Calculated properties

| Compound | Symmetry | System | Method | Remark | Result | measured |
|---|---|---|---|---|---|---|
| V2S2SeTe | P3m1 | - | PBE | - | density of states within about 0.2 eV of the Fermi energy 0.361 states/eV per atom; spin polarization around the Fermi energy -45.14 %; highest spin moment of any atom 1.076 μB | - |
| Mn₂P₂S₃Te₃ | - | freestanding sheet, +4% in-plane biaxial strain | PBE | - | density of states within about 0.2 eV of the Fermi energy 0.372 states/eV per atom; spin polarization around the Fermi energy 62.07 %; highest spin moment of any atom 3.960 μB | - |
| NiAuSi₄ | P4/mmm | under an applied pressure of 4.5 GPa | PBE | doubtful | density of states within about 0.2 eV of the Fermi energy 0.369 states/eV per atom | - |
| SbAs7 | Pm | - | PBE+D3 | doubtful | density of states within about 0.2 eV of the Fermi energy 0.096 states/eV per atom | - |
| Pb₂FeNbO₆ | Amm2 | - | PBEsol | - | density of states within about 0.2 eV of the Fermi energy 0.257 states/eV per atom; spin polarization around the Fermi energy -59.05 %; highest spin moment of any atom 3.577 μB | PbFe0.5Nb0.5O3 (alloy, rhombohedral perovskite, R3): ordered moment = 0.8 μB (polycrystal, for Fe, 77 K, neutron diffraction) |
| FeSe | - | freestanding sheet, -1.5% in-plane biaxial strain | PW91+SOC | doubtful | density of states within about 0.2 eV of the Fermi energy 0.741 states/eV per atom | - |
| PtSi | P63mc | - | PW91 | doubtful | density of states within about 0.2 eV of the Fermi energy 0.323 states/eV per atom; average band velocity magnitude at E_F 9.365 10⁵ m/s | - |
| rhombohedral Bi | R-3m | - | r2SCAN | doubtful | density of states within about 0.2 eV of the Fermi energy 0.042 states/eV per atom | - |
| Ru₃Co | Imm2 | uniaxially strained by +3% along [010] | SCAN | - | density of states within about 0.2 eV of the Fermi energy 0.967 states/eV per atom; average band velocity magnitude at E_F 4.185 10⁵ m/s; spin polarization around the Fermi energy 0.37 %; highest spin moment of any atom 1.464 μB | - |
| HfNbCN | P3m1 | - | PBE | - | density of states within about 0.2 eV of the Fermi energy 0.174 states/eV per atom; average band velocity magnitude at E_F 4.638 10⁵ m/s | - |
| TiNbV₂N₄ | P3m1 | biaxial ε_∥ = -1.5%, (0001) plane | WC | - | density of states within about 0.2 eV of the Fermi energy 0.457 states/eV per atom | - |
| PtSnO₂ | R3̄m | same cell size and shape as PtCoO₂ | PBEsol | - | density of states within about 0.2 eV of the Fermi energy 0.330 states/eV per atom; average band velocity magnitude at E_F 5.165 10⁵ m/s; Drude plasma energy ħω_p averaged over directions 5.493 eV; ab-plane unscreened plasma frequency 6.030 eV; free-carrier plasma energy in the c direction 4.220 eV; ρ × λ (directional average) 10.77 10⁻¹⁶ Ω m² | - |
| Ru | - | biaxial ε_∥ = +3%, (101̄0) plane | PBEsol | - | density of states within about 0.2 eV of the Fermi energy 0.843 states/eV per atom; average band velocity magnitude at E_F 6.432 10⁵ m/s; energy difference ΔE with respect to the unstrained lattice 49.94 meV atom⁻¹; average of the two in-plane principal stresses (tension taken as positive) 19.00 GPa | - |
| CuO | P4₂/mmc | biaxial ε_∥ = +1%, (001) plane | LDA | - | density of states within about 0.2 eV of the Fermi energy 0.550 states/eV per atom; average band velocity magnitude at E_F 3.025 10⁵ m/s; energy difference ΔE with respect to the unstrained lattice 1.123 meV atom⁻¹; average of the two in-plane principal stresses (tension taken as positive) 2.093 GPa | - |
| In₂SbCl | R3̄m | under an applied pressure of 2 GPa | r²SCAN+rVV10 | - | density of states within about 0.2 eV of the Fermi energy 0.478 states/eV per atom | - |
| Hf2W | Cmmm | - | PBE | - | density of states within about 0.2 eV of the Fermi energy 1.324 states/eV per atom | - |
| FeCoPt₂B₄ | Pm | biaxial ε_∥ = +0.8%, (100) plane | LDA | doubtful: the average over energy may be far from the value at the Fermi level itself, and can even change the other way | density of states within about 0.2 eV of the Fermi energy 0.243 states/eV per atom | - |
| AlCu | Pm3̄m | - | LDA | - | density of states within about 0.2 eV of the Fermi energy 0.347 states/eV per atom; average band velocity magnitude at E_F 9.203 10⁵ m/s | - |
| 3R-NbSe₂ | R3m | -4.5% biaxial (0001) strain at constant perpendicular cell length | PBE+D3(BJ) | - | density of states within about 0.2 eV of the Fermi energy 0.818 states/eV per atom; average band velocity magnitude at E_F 2.611 10⁵ m/s; energy difference ΔE with respect to the unstrained lattice 58.25 meV atom⁻¹; average of the two in-plane principal stresses (tension taken as positive) -10.63 GPa | - |
| MnNiGa2 | Fm-3m | - | PBEsol | doubtful | density of states within about 0.2 eV of the Fermi energy 0.587 states/eV per atom | - |
| NbW₂Mo | Pmmm | applied [100]–[001] shear of +3.38% | r2SCAN | - | density of states within about 0.2 eV of the Fermi energy 0.397 states/eV per atom; average band velocity magnitude at E_F 7.856 10⁵ m/s; energy difference ΔE with respect to the unstrained lattice 5.379 meV atom⁻¹; τ_shear 3.170 GPa | - |
| TaWMoP3 | Amm2 | -1.2% uniaxial strain along [100] | r²SCAN+rVV10+SOC | - | density of states within about 0.2 eV of the Fermi energy 0.392 states/eV per atom | - |
| CoCu | P6₃/mmc | - | LDA | - | density of states within about 0.2 eV of the Fermi energy 1.047 states/eV per atom; average band velocity magnitude at E_F 3.067 10⁵ m/s; spin polarization around the Fermi energy -64.48 %; highest spin moment of any atom 1.507 μB | - |
| In₄NPAs₂ | R3m | - | LDA | - | density of states within about 0.2 eV of the Fermi energy 0.093 states/eV per atom | - |
| SiNiGe | P6₃/mmc | - | LDA | - | density of states within about 0.2 eV of the Fermi energy 0.748 states/eV per atom | - |
| SrMnSi₂ | I4/mmm | under an applied pressure of 4 GPa | PBE | doubtful | density of states within about 0.2 eV of the Fermi energy 0.661 states/eV per atom | - |
| NbCo₂ | Fd3̄m | same cell size and shape as NbRu₂ | PBE | - | density of states within about 0.2 eV of the Fermi energy 1.826 states/eV per atom; spin polarization around the Fermi energy -9.72 %; highest spin moment of any atom 1.382 μB | - |
| AgFeO2 | R-3m | - | PBEsol | - | density of states within about 0.2 eV of the Fermi energy 0.850 states/eV per atom; average band velocity magnitude at E_F 1.226 10⁵ m/s; spin polarization around the Fermi energy -89.01 %; highest spin moment of any atom 1.055 μB | - |
| YNi2B2C | I4/mmm | at 10 GPa | PBEsol | - | density of states within about 0.2 eV of the Fermi energy 0.440 states/eV per atom | - |
| PbTe | Pm-3m | - | WC | - | density of states within about 0.2 eV of the Fermi energy 0.605 states/eV per atom; average band velocity magnitude at E_F 6.021 10⁵ m/s | - |
| In₃NPAs | P3m1 | - | PBE | - | density of states within about 0.2 eV of the Fermi energy 0.120 states/eV per atom | - |
| SrCaTa2O6 | I-42m | on the lattice of SrCaRu2O6 | PBEsol | - | density of states within about 0.2 eV of the Fermi energy 0.265 states/eV per atom | - |